We ran optB86b-vdW on a bilayer of GaSe-type GaInS2 (S-Ga-In-S from the bottom) on PtSe2 in AbC CaaC stacking (anion positions in capital letters, lowest plane first, strained to remove the lattice mismatch) (remark: not checked against measurements; sensitive to the choice of valence shells) and found that its energy relative to AbC AbbA stacking is 88.99 meV per unit cell and its interlayer distance between facing atomic planes is 3.736 Å.